DFT results

Formula  Space group  Functional  Result
trigonal SrCa₂P₂  P3̄m1, #164  r2SCAN+rVV10  average frequency weighted by the Sr partial VDOS 101 cm^-1; average frequency weighted by the Ca partial VDOS 184 cm^-1; average frequency weighted by the P partial VDOS 214 cm^-1
ilmenite cadmium metastannate  -  r2SCAN  average frequency weighted by the Cd partial VDOS 128 cm^-1; average frequency weighted by the Sn partial VDOS 208 cm^-1; average frequency weighted by the O partial VDOS 434 cm^-1
monoclinic MnTiVSe₄  Cm, #8  r2SCAN  DOS-weighted average phonon frequency ω_av 164 cm^-1; first-moment Debye temperature 315 K; width of the largest phonon bandgap 0 cm^-1; zero-point energy correction 30.6 meV atom⁻¹; specific heat capacity at constant volume c_V (T = 298 K) 0.351 J g⁻¹ K⁻¹
monoclinic Ca₂InRhO₆  P2₁/c, #14  r2SCAN  DOS-weighted average phonon frequency ω_av 323 cm^-1; first-moment Debye temperature 620 K; width of the largest phonon bandgap 27 cm^-1; zero-point energy correction 60.1 meV atom⁻¹; specific heat capacity at constant volume c_V (T = 298 K) 0.507 J g⁻¹ K⁻¹
monoclinic Co₅SbO₈  C2/c, #15  r2SCAN+U  DOS-weighted average phonon frequency ω_av 350 cm^-1; first-moment Debye temperature 672 K; width of the largest phonon bandgap 0 cm^-1; zero-point energy correction 65.1 meV atom⁻¹; specific heat capacity at constant volume c_V (T = 298 K) 0.497 J g⁻¹ K⁻¹
orthorhombic Tb₃GaO₆  Cmc2₁, #36  r2SCAN  average frequency weighted by the Tb partial VDOS 145 cm^-1; average frequency weighted by the Ga partial VDOS 252 cm^-1; average frequency weighted by the O partial VDOS 427 cm^-1
monoclinic sodium phosphate dibasic  P2₁/c, #14  r2SCAN  average frequency weighted by the Na partial VDOS 187 cm^-1; average frequency weighted by the H partial VDOS 1597 cm^-1; average frequency weighted by the P partial VDOS 631 cm^-1; average frequency weighted by the O partial VDOS 489 cm^-1
tetragonal C₁₂H₁₆AgBF₄N₄O₂  P4̄, #81  r2SCAN+rVV10  average frequency weighted by the Ag partial VDOS 69 cm^-1; average frequency weighted by the B partial VDOS 904 cm^-1; average frequency weighted by the C partial VDOS 810 cm^-1; average frequency weighted by the O partial VDOS 532 cm^-1; average frequency weighted by the N partial VDOS 532 cm^-1; average frequency weighted by the H partial VDOS 1689 cm^-1